First-principles data

Calculations on rhombohedral InBP₂ (space group R3m, #160) with DFT (PBE) yield a mean atomic volume of 18.5 Å³ per atom.
Calculations on monoclinic ordered Co₂Hf₀.₅Zr₀.₅Si₂ (space group C2/m, #12) ((100) plane strained biaxially by +1.5%) with PET-OMAD-S (machine-learned potential) yield a mean atomic volume of 13.3 Å³ per atom.
With DFT (PBEsol), we obtain for rhombohedral In₄CdAs₄S (space group R3m, #160) ((10-10) plane strained biaxially by +1.5%) a mean atomic volume of 28.1 Å³ per atom.
Calculations on Ge2Sn2STe3 (space group Pmmm) with DFT (PBEsol) yield a mean atomic volume of 26.5 Å³ per atom.